Computed values

compound & case & theory & remark & ZPE-uncorrected reaction energy (electronic energies only) [eV] & thermodynamic driving force as ΔG of reaction at 200 °C, each gas at 1 bar [eV] & thermodynamic driving force as ΔG of reaction at 300 °C, each gas at 1 bar [eV] & thermodynamic driving force as ΔG of reaction at 400 °C, each gas at 1 bar [eV] \\
\hline
reaction Ni(dmap)2(g) + 2 SiH4(g) → NiSi2(s) + 2 CH3CHCHN(CH3)CH3(g) + 3 H2(g) + 2 H2O(g) & dmap: 1-dimethylamino-2-propoxide & optB88-vdW//rev-vdW-DF2 & this method missed its lab check, putting depositions too far uphill & -0.75 & -3.92 & -4.56 & -5.19 \\
reaction Mo((CH3)3CN)2Cl2(g) + CH3CH(CH3)OH(g) → Mo(s) + 2 CH3C(CH2)CH3(g) + CH3C(CH3)O(g) + H2(g) + N2(g) + 2 HCl(g) & - & r²SCAN+rVV10//rev-vdW-DF2 & this method missed its lab check, putting depositions too far uphill & 4.03 & -0.18 & -0.92 & -1.66 \\
process that consumes IrH(PF3)4(g) and 2 O2(g) and evolves 4 POF3(g) and 1/2 H2(g) per atom of solid iridium deposited & - & optB88-vdW//rev-vdW-DF2 & this method missed its lab check, putting depositions too far uphill & -9.07 & -9.90 & -10.06 & -10.21 \\
the reaction Co(acac)2(g) + 2 SiH2Cl2(g) → CoSi2(s) + 3 C2H2(g) + 4 CO(g) + 4 H2(g) + 4 HCl(g) & acac: acetylacetonate & r²SCAN+rVV10//rev-vdW-DF2 & this method missed its lab check, putting depositions too far uphill & 16.34 & 6.74 & 5.05 & 3.34 \\
reaction Ru(cymene)(tmm)(g) + 4 H2(g) → Ru(s) + 7 C2H4(g) & cymene: p-cymene, tmm: trimethylenemethane & rev-vdW-DF2 & this method missed its lab check, putting depositions too far uphill & 2.11 & 0.06 & -0.42 & -0.89 \\
reaction Rh(acac)(cod)(g) + 1/18 (CH3)3CNH2(g) → Rh(s) + 25/18 CH3CCH(g) + CH2CO(g) + 3 C2H4(g) + 1/18 HCN(g) + CO(g) & acac: acetylacetonate, cod: 1,5-cyclooctadiene & optB88-vdW//rev-vdW-DF2 & this method missed its lab check, putting depositions too far uphill & 6.68 & 1.50 & 0.54 & -0.41 \\
reaction Ta(CH3)3Cl2(g) + 4 [Al(CH3)2Cl]2(g) → Al3Ta(s) + 5 Al(CH3)Cl2(g) + 14 CH3(g) & - & optB88-vdW//rev-vdW-DF2 & this method missed its lab check, putting depositions too far uphill & 28.86 & 17.59 & 15.56 & 13.55 \\
reaction IrCp(CO)2(g) + 2 Al(CH3)3(g) → IrAl(s) + Al(CH3)2Cp(g) + C2H4(g) + 2 CO(g) + 2 CH4(g) & - & rev-vdW-DF2 & this method missed its lab check, putting depositions too far uphill & -1.30 & -2.89 & -3.21 & -3.51 \\
reaction Ru(CO)4(g) + 3 [AlH(CH3)2]2(g) → RuAl6(s) + 4 CO(g) + 3 H2(g) + 12 CH3(g) & - & rev-vdW-DF2 & this method missed its lab check, putting depositions too far uphill & 23.17 & 12.21 & 10.22 & 8.26 \\
reaction Co(iPr-dad)2(g) + Al(C2H5)3(g) → CoAl(s) + 9 C2H4(g) + 4 HCN(g) + 7/2 H2(g) & iPr-dad: 1,4-diisopropyl-1,4-diazabutadiene & rev-vdW-DF2 & this method missed its lab check, putting depositions too far uphill & 12.39 & 0.30 & -1.87 & -4.03 \\
reaction MoO2Br2(g) + 3 SiH3CH3(g) → MoSi2(s) + SiBr2(g) + 2 CO(g) + 15/2 H2(g) + CH3(g) & - & rev-vdW-DF2 & this method missed its lab check, putting depositions too far uphill & 5.83 & 0.64 & -0.25 & -1.16 \\
the reaction TiCpCl3(g) + 12 Al(CH3)2Cl(g) + 5 H2(g) → Al3Ti(s) + 6 Al(CH3)Cl2(g) + 3 AlCl(g) + 23 CH3(g) & - & rev-vdW-DF2 & this method missed its lab check, putting depositions too far uphill & 44.05 & 33.09 & 31.11 & 29.14 \\
the reaction Sc(Me-amd)3(g) → Sc(s) + 3 C2H4(g) + 6 HCN(g) + 9/2 H2(g) & Me-amd: N,N'-dimethylacetamidinate & RPBE//rev-vdW-DF2 & this method missed its lab check, putting depositions too far uphill & 13.60 & 3.36 & 1.57 & -0.23 \\
reaction NbI5(g) + 17/3 SiH4(g) → NbSi2(s) + 2/3 SiHI3(g) + 3 SiH3I(g) + 13/2 H2(g) & - & RPBE//rev-vdW-DF2 & this method missed its lab check, putting depositions too far uphill & -1.58 & -3.64 & -4.02 & -4.42 \\
reaction Ti(N(CH3)2)2Cl2(g) + 2 SiCl4(g) + 4 H2(g) → TiSi2(s) + 2 CH3NCH2(g) + 10 HCl(g) & - & rev-vdW-DF2 & this method missed its lab check, putting depositions too far uphill & 10.41 & 6.50 & 5.76 & 5.01 \\
reaction 2 Rh(s) + SiH4(g) → Rh2Si(s) + 2 H2(g) & - & optB88-vdW//rev-vdW-DF2 & not checked against measurements & -2.10 & -2.63 & -2.73 & -2.83 \\